* In₄HfSe₂S₆ (R3m, no. 160), Agᵢ: r2SCAN+rVV10 volume occupied by a single inserted Ag atom 18.1 Å3, change in total magnetic moment of the cell on adding one Ag atom 0.00 Bohr magnetons
* magnesium indium tin telluride (Mg₄In₄SnTe₁₂) (C2, no. 5), Agᵢ: r2SCAN+rVV10 volume occupied by a single inserted Ag atom 13.0 Å3, change in total magnetic moment of the cell on adding one Ag atom 0.00 Bohr magnetons
* tantalum rhenium oxide (TaReO₆) (Pc, no. 7), Agᵢ: r2SCAN volume occupied by a single inserted Ag atom 10.2 Å3, change in total magnetic moment of the cell on adding one Ag atom 0.00 Bohr magnetons
* Mg14GeTe16 (Cmm2), interstitial Ag: r2SCAN+rVV10 (remark: in a cell of 31 atoms) volume occupied by a single inserted Ag atom 23.8 Å3
* Li₈Cd₄InSn₂SbTe₁₆ (Pm, no. 6), Agᵢ: r2SCAN+rVV10 (remark: with one Li atom pushed out of its site) volume occupied by a single inserted Ag atom 7.3 Å3
* Zn2SnSe4 (I-4), interstitial Ag: r2SCAN+rVV10 volume occupied by a single inserted Ag atom 33.5 Å3, change in total magnetic moment of the cell on adding one Ag atom 0.00 Bohr magnetons
* barium vanadium fluoride (BaVF₇) (Pa3̄, no. 205), Agᵢ: r2SCAN volume occupied by a single inserted Ag atom 124.4 Å3, change in total magnetic moment of the cell on adding one Ag atom 1 Bohr magnetons
* NaInSn₂Se₂S₄ (C2/m, no. 12), Agᵢ: r2SCAN+rVV10 volume occupied by a single inserted Ag atom -9.2 Å3, change in total magnetic moment of the cell on adding one Ag atom 0.00 Bohr magnetons
* lutetium indium chromium oxide (Lu₇InCr₁₂O₄₈) (C2, no. 5), Agᵢ: r2SCAN volume occupied by a single inserted Ag atom 7.3 Å3, change in total magnetic moment of the cell on adding one Ag atom 0.92 Bohr magnetons
* mercury scandium tin sulfide (HgSc₂SnS₆) (I4₁/amd, no. 141), Agᵢ: r2SCAN+rVV10 volume occupied by a single inserted Ag atom 9.4 Å3, change in total magnetic moment of the cell on adding one Ag atom 0.00 Bohr magnetons
* alpha-BaTi(PO₄)₂, Agᵢ: r2SCAN volume occupied by a single inserted Ag atom 12.2 Å3, change in total magnetic moment of the cell on adding one Ag atom 1 Bohr magnetons
* Mg₁₄SiTe₁₆ (Cmm2, no. 35), Agᵢ: r2SCAN+rVV10 (remark: in a cell of 31 atoms) volume occupied by a single inserted Ag atom 23.9 Å3